Simulation summary

A vacancy on the nitrogen sublattice paired with substitutional germanium on the aluminum site (VN–GeAl) in 2H-aluminum nitride (most stable configuration of each charge state) was studied in DD-r2SCAN (remark: not checked against measurements), where its lowest principal value of the elastic dipole (positive if it expands the crystal) (charge +1, Fermi level at the valence band top) equals -5.4 eV, its middle principal value of the elastic dipole (positive if it expands the crystal) (charge +1, Fermi level at the valence band top) equals 0.3 eV and its highest principal value of the elastic dipole (positive if it expands the crystal) (charge +1, Fermi level at the valence band top) equals 7.4 eV. Interstitial ruthenium (Ru_i) in corundum (alumina) (in the most stable geometry along its diffusion pathway) was studied in HSE06 (remark: not checked against measurements), where its lowest principal value of the elastic dipole (positive if it expands the crystal) (charge +2, Fermi level at the valence band top) equals 16.2 eV, its middle principal value of the elastic dipole (positive if it expands the crystal) (charge +2, Fermi level at the valence band top) equals 16.2 eV and its highest principal value of the elastic dipole (positive if it expands the crystal) (charge +2, Fermi level at the valence band top) equals 40.4 eV. A substitutional gallium atom paired with a substitutional aluminum atom (GaSi–AlSi) in diamond cubic silicon (most stable configuration of each charge state) was studied in HSE06, where its lowest principal value of the elastic dipole (positive if it expands the crystal) (charge -1, Fermi level at the valence band top) equals 0.8 eV, its middle principal value of the elastic dipole (positive if it expands the crystal) (charge -1, Fermi level at the valence band top) equals 8.0 eV and its highest principal value of the elastic dipole (positive if it expands the crystal) (charge -1, Fermi level at the valence band top) equals 8.0 eV. Within r2SCAN, a vacancy on the sulfur sublattice (VS) in sphalerite (zinc sulfide) (most stable configuration of each charge state) (remark: not checked against measurements) is found to have a lowest principal value of the elastic dipole (positive if it expands the crystal) (charge -1, Fermi level at the valence band top) of -13.8 eV, a middle principal value of the elastic dipole (positive if it expands the crystal) (charge -1, Fermi level at the valence band top) of -13.8 eV and a highest principal value of the elastic dipole (positive if it expands the crystal) (charge -1, Fermi level at the valence band top) of -8.8 eV.